Calculated properties

- TaMoS4 (C2/m, no. 12): DFT-LDA (remark: doubtful) mean density of states in a window of roughly ±0.4 eV centred on EF 0.430 states/eV per atom
- Cd3PbS2Se2 (I4/mmm, no. 139): DFT (PBEsol) mean density of states in a window of roughly ±0.4 eV centred on EF 0.113 states/eV per atom, shear modulus (VRH average) 31.80 GPa, Hill-averaged Young's modulus 82.83 GPa, highest zone-center phonon frequency of the computed cell 191.6 cm⁻¹, ν_VRH 0.302, polycrystalline longitudinal sound velocity 3.987 km s⁻¹
- Ba3Al2Si2 (Immm, no. 71), Ge dopant on a Si site (Ge_Si), 10% Ge substitution: DFT (PBEsol) mean density of states in a window of roughly ±0.4 eV centred on EF 0.532 states/eV per atom
- Nb2WMo3S6Se6 (P-62m): DFT-LDA (remark: doubtful) mean density of states in a window of roughly ±0.4 eV centred on EF 0.325 states/eV per atom
- MgSnSb2 (R3m, no. 160), neutral Mg vacancy (V_Mg), 28-atom supercell: DFT (PBEsol) mean density of states in a window of roughly ±0.4 eV centred on EF 0.348 states/eV per atom
- D023 ZrAl3 (I4/mmm): DFT (PBEsol) mean density of states in a window of roughly ±0.4 eV centred on EF 0.274 states/eV per atom
- WMo2 (P-3m1, no. 164): BLYP mean density of states in a window of roughly ±0.4 eV centred on EF 0.613 states/eV per atom
- PdZnAl4 (R-3m, no. 166): DFT (PBEsol) mean density of states in a window of roughly ±0.4 eV centred on EF 0.303 states/eV per atom
- ZrTiN2 (R-3m, no. 166), vanadium dopant on a Ti site, 25% V substitution: DFT (PBE) mean density of states in a window of roughly ±0.4 eV centred on EF 0.374 states/eV per atom, spin polarization around the Fermi energy 0.45 %, maximum local spin moment 1.230 Bohr magnetons
- Hf3TiN4 (Pm-3m), neutral Hf vacancy, 32-atom cell: DFT (PBEsol) mean density of states in a window of roughly ±0.4 eV centred on EF 0.346 states/eV per atom
- TiReSi (P31m, no. 157): DFT (PBEsol) mean density of states in a window of roughly ±0.4 eV centred on EF 0.274 states/eV per atom
- TaNbCo6 (P-6m2, no. 187): optB88-vdW+U mean density of states in a window of roughly ±0.4 eV centred on EF 0.853 states/eV per atom
- WMoN2 (P3m1), Nb substituting for W (site 2 of 2), 1 in 8: PBE+rVV10L mean density of states in a window of roughly ±0.4 eV centred on EF 0.408 states/eV per atom
- W4GeSi7 (Amm2), neutral Si vacancy (site 4 of 5), 24-atom cell: r2SCAN meta-GGA mean density of states in a window of roughly ±0.4 eV centred on EF 0.320 states/eV per atom
- Ti2NP (R-3m), Se substituting for P, 25% Se: DFT (PBEsol) (remark: doubtful: the average over energy may be far from the value at the Fermi level itself, and can even change the other way) mean density of states in a window of roughly ±0.4 eV centred on EF 0.461 states/eV per atom
- Zr6CN3 (R3, no. 146), neutral N vacancy (V_N) (site 1 of 3), 30-atom supercell: r2SCAN meta-GGA mean density of states in a window of roughly ±0.4 eV centred on EF 0.577 states/eV per atom
- TaWO4 (Cmmm, no. 65), Br dopant on an O site (Br_O) (next to 2 Ta and 1 W), 6.25% Br substitution: DFT (PBE) mean density of states in a window of roughly ±0.4 eV centred on EF 0.509 states/eV per atom
- PdNi4 (C2/m): r2SCAN meta-GGA mean density of states in a window of roughly ±0.4 eV centred on EF 1.200 states/eV per atom, spin polarization around the Fermi energy -73.35 %, maximum local spin moment 0.904 Bohr magnetons
- W2V2S7Se (Pm, no. 6), Cl dopant on a S site (Cl_S) (site 4 of 7), 14.3% Cl substitution: DFT-LDA (remark: doubtful) mean density of states in a window of roughly ±0.4 eV centred on EF 0.264 states/eV per atom
- NiCu2 (Immm), neutral Ni vacancy, 27-atom cell: DFT (PBEsol) (remark: doubtful) mean density of states in a window of roughly ±0.4 eV centred on EF 0.769 states/eV per atom
- CsCl-type cobalt monosilicide, Pt dopant on a Co site (Pt_Co), 25% Pt substitution: DFT (PBEsol) (remark: doubtful) mean density of states in a window of roughly ±0.4 eV centred on EF 0.766 states/eV per atom, spin polarization around the Fermi energy -22.82 %
- Sn2CdSeTe2 (P3m1, no. 156), P dopant on a Se site (P_Se), substituted fraction x = 1/4: r2SCAN meta-GGA (remark: doubtful) mean density of states in a window of roughly ±0.4 eV centred on EF 0.224 states/eV per atom
- Nb3Sb (P42/mmc), under -1.6% of biaxial strain in the (001) plane: DFT (PBEsol) (remark: doubtful) mean density of states in a window of roughly ±0.4 eV centred on EF 0.560 states/eV per atom
- In3P2As (I4/mmm), Pb substituting for In (next to 4 As and 2 P), 6.67% Pb: LAK mean density of states in a window of roughly ±0.4 eV centred on EF 0.434 states/eV per atom
- Hf2WTiO8 (Cmmm, no. 65), Ta dopant on a Hf site (Ta_Hf), substituted fraction x = 1/4: DFT (PBE) (remark: doubtful: the cells may differ in a second way, such as a distortion that only some of them made, so their differences needn't come from the stated change) mean density of states in a window of roughly ±0.4 eV centred on EF 0.470 states/eV per atom
- delta-hafnium nitride, S dopant on a N site (S_N), 12.5% S substitution: DFT-LDA mean density of states in a window of roughly ±0.4 eV centred on EF 0.267 states/eV per atom
- TaNbW2Se8 (Pmm2), As substituting for Se (site 3 of 4), 1 in 16: PBE+D3(BJ) mean density of states in a window of roughly ±0.4 eV centred on EF 0.418 states/eV per atom
- Al3GaAs4 (Pm-3m, no. 221): DFT (PBE) mean density of states in a window of roughly ±0.4 eV centred on EF 0.405 states/eV per atom
- TaW2MoSe8 (Pmm2): GFN1-xTB (tight binding) mean density of states in a window of roughly ±0.4 eV centred on EF 0.389 states/eV per atom
- WMoRu6 (P-6m2, no. 187): WC mean density of states in a window of roughly ±0.4 eV centred on EF 0.940 states/eV per atom
- CoNiAl2 (P4/mmm, no. 123): r2SCAN meta-GGA mean density of states in a window of roughly ±0.4 eV centred on EF 0.524 states/eV per atom
- Ge3Si2C (Imm2, no. 44), neutral C vacancy (V_C), 30-atom supercell: DFT (PBE) mean density of states in a window of roughly ±0.4 eV centred on EF 0.195 states/eV per atom